Computed values

(01-2) SmHgW2O8 surface [#2] by r2SCAN+rVV10 → E_surf 0.66 J/m2
CaSn4 [#63] by r2SCAN → mass density 6.22 g/cm^3, signed distance to the hull of all other phases (positive above) 78 meV per atom, energy of cohesion 3.28 eV atom⁻¹, N(E_F) 0.48 per eV per atom
InAsSe [#62] by r2SCAN+rVV10 → mass density 5.56 g/cm^3, signed distance to the hull of all other phases (positive above) 41 meV per atom, energy of cohesion 3.22 eV atom⁻¹
O1-NiO2 by strained cells' levels (r2SCAN, without spin-orbit coupling) → valence-band deformation potential 1.5 eV
ZnAlON [Pmc21], (012) surface by r2SCAN (remark: may be polar) → E_surf 1.91 J/m2
Rb10O [P4/mmm] by r2SCAN → mass density 1.37 g/cm^3, energy of cohesion 1.16 eV atom⁻¹
ilmenite-type TlSbO3, wavelength: 355, thickness: 2000, diameter: 80, bias: 5, gap: HSE06, bands: semilocal by AMSET (on r2SCAN's bands) → photodiode electron mobility μ_n 4.2 cm²/Vs, hole mobility in the photodiode 12.4 cm²/Vs
Li2HgSiSe4 [#82] by r2SCAN+rVV10 → mass density 4.84 g/cm^3, signed distance to the hull of all other phases (positive above) -7 meV per atom, energy of cohesion 3.27 eV atom⁻¹
LiAlSiS4 [#20] by r2SCAN+rVV10 → B_0 35 GPa
ScW2C3 [#194] by PBEsol → B_0 312 GPa
BiNiO4 [#109], temperature: 300 by Boltzmann equation in the hybrid HSE06 (remark: without scattering by spins, k-mesh untested) → direction-averaged lattice thermal conductivity κ_lat at room temperature from the HSE06 phonon BTE 10.06 W/m-K, HSE06 Boltzmann-transport lattice thermal conductivity κ_l along the poorest-conducting direction at room temperature 7.16 W/m-K, ratio of largest to smallest principal lattice thermal conductivity at room temperature from the phonon Boltzmann equation at the HSE06 level 2.22
Ti5SiSb2 [I4/mcm] by r2SCAN → atomic volume 17.3 Å^3/atom
Ta2Ir2InSb [P-4m2] by r2SCAN+rVV10 → modulus of rigidity 81 GPa, Young's modulus 213 GPa
LiAlGe2As4 [#82] by r2SCAN+rVV10 → mass density 4.42 g/cm^3, signed distance to the hull of all other phases (positive above) 29 meV per atom, energy of cohesion 3.51 eV atom⁻¹
MoN2H2 [#194] by r2SCAN+rVV10 → magnetization M 0.00 Bohr magnetons per atom
GaAlN2 [#26], temperature: 300, bands: hse06, carriers: holes, doping: 19 by derived from HSE06 and from r2SCAN's bands fitted to HSE06's (with spin-orbit coupling) → calculated energy gap including spin-orbit interaction 4.37 eV